Calculated properties

A neutral Pt vacancy defect (Vac$_\text{Pt}$) in PtCoWTi [#47] (relative to the pure elements, supercell of 32 atoms) was studied in DFT (PBEsol), where its E$_{form}$ equals 3.95 eV.
The (10-10) surface of Mg3PtAl3Ge2 [P-62m] (11.7 Å film) was studied in HSE06 hybrid DFT, where its calculated E$_g$ equals 0.00 eV.
A neutral Sb antisite on the Ge site (Sb$_\text{Ge}$) in V$_6$GeSb [#200] (relative to the pure elements, supercell of 32 atoms) was studied in PET-MAD-S 1.6 (machine-learned potential), where its E$_{form}$ equals 0.41 eV.
Within HSE06 hybrid DFT, Zr substituting for Y (Zr$_\text{Y}$) in Al$_2$Cu$_3$Y [#63] (1 out of 4) is found to have a D(E) averaged from about 0.4 eV below to about 0.4 eV above E$_F$ of 0.352 states/eV per atom.
Ca substituting for K (Ca$_\text{K}$) (3-fold site) in NbK$_7$As$_4$ [#31] (1 out of 14) was studied in r2SCAN+D3(BJ)-ATM (remark: doubtful: it includes the strain energy of another functional's geometry), where its ΔE$_{sub}$ equals -0.07 eV.
Within DFT-LDA, the ZnHgMgS$_3$ (010) surface [#44] (8.0 Å thick film) (remark: doubtful: it includes the strain energy of another functional's geometry) is found to have a specific surface energy of 0.60 J/m².
Zn substituting for Pd (next to 6 Ga and 3 U) in UPdGa [P-62m] (16.7% Zn) was studied in r2SCAN meta-GGA, where its D(E) averaged from about 0.4 eV below to about 0.4 eV above E$_F$ equals 0.941 states/eV per atom, its spin polarisation of the electronic states near the Fermi level equals 55.99 %, its net magnetic moment of the simulation cell (spin only) equals 15.99 Bohr magnetons and its highest spin magnetic moment among all atomic sites equals 2.386 Bohr magnetons.
Within r2SCAN+SOC, Zr substituting for Ca (Zr$_\text{Ca}$) in La$_2$MgCa [#123] (1 out of 8) is found to have a ΔE$_{sub}$ of 1.02 eV.
Within TM, a neutral Ga-on-Au antisite in SrAu2ZnGa [I-4m2] (25-atom cell) is found to have a D(E) averaged from about 0.4 eV below to about 0.4 eV above E$_F$ of 0.457 states/eV per atom.
The (110) surface of InBN2 [I-42d] (6.3 Å film) was studied in HSE06 hybrid DFT, where its calculated E$_g$ equals 1.67 eV.
BiU$_2$N$_2$ [#139] was studied in HSE06 hybrid DFT, where its magnetic moment equals 0.67 μB per atom.
the Ga$_3$InAsSb$_3$ (11-20) surface [#160] (4.3 Å thick film) was studied in HSE06 hybrid DFT, where its calculated direct gap E$_g$,dir equals 1.942 eV.
Al$_3$In$_2$PdY$_3$ [#189] was studied in PET-OMat-S (machine-learned potential), where its volume equals 22.2 Å³/atom.
A neutral Cs vacancy defect (Vac$_\text{Cs}$) (18-fold site) in CuCsBr$_3$ [#20] (relative to the pure elements, supercell of 40 atoms) was studied in HSE06 hybrid DFT (remark: doubtful: it includes the strain energy of another functional's geometry), where its E$_{form}$ equals 4.76 eV.
Within r2SCAN meta-GGA, Rh$_2$MoZr$_3$ [#123] is found to have an a of 3.320 angstrom and a cell parameter along the c axis of 9.773 angstrom.
SnFe$_2$U$_2$ [#127] was studied in SOGGA, where its D(E) averaged from about 0.2 eV below to about 0.2 eV above E$_F$ equals 0.820 states/eV per atom.
ordered SrSe$_{0.75}$Te$_{0.25}$ [#139] was studied in TASK, where its hole effective mass (harmonic mean over directions) equals 0.530 m0.
Within HSE06 hybrid DFT, the NiTa (001) surface [#129] (17.3 Å thick film) is found to have a D(E) averaged from about 0.2 eV below to about 0.2 eV above E$_F$ of 0.427 states/eV per atom.
Cd substituting for Al (Cd$_\text{Al}$) in AlSBr [#12] (1 out of 12) was studied in HSE06+D3(BJ) (remark: doubtful: it includes the strain energy of another functional's geometry), where its ΔE$_{sub}$ equals 3.02 eV.
Within PBEsol+DMFT, the CrVTaC$_2$ (11-20) surface [#160] (4.5 Å thick film) is found to have a highest long-lived on-site d-electron moment in the paramagnetic (PM) phase of 0.443 Bohr magnetons, a largest instantaneous d-shell magnetic moment of 1.971 Bohr magnetons and a ratio of the quasiparticle effective mass to the band mass of 1.233.
Within DFT (PBEsol), a neutral Hf vacancy defect (Vac$_\text{Hf}$) (next to 3 C and 3 N) in ZrHf$_3$C$_2$N$_2$ [#12] (32-atom supercell) is found to have a D(E) averaged from about 0.4 eV below to about 0.4 eV above E$_F$ of 0.184 states/eV per atom.
Neutral H_i in Rb3KZn2Ge2 [Pm] (relative to the pure elements, supercell of 32 atoms) was studied in vdW-DF2 (remark: doubtful: it includes the strain energy of another functional's geometry), where its E$_{form}$ equals 0.38 eV.
Within DFT-LDA, Sb substituting for Ge (Sb$_\text{Ge}$) (site 2 of 3) in InPd$_3$Sr$_2$Ge$_4$ [#21] (1 out of 12) (remark: doubtful: it includes the strain energy of another functional's geometry) is found to have a ΔE$_{sub}$ of 0.10 eV.
The (010) surface of Y2Se3 [C2/c] (12.0 Å film) was studied in DFT (PBEsol), where its valence band maximum below the vacuum level equals 5.47 eV.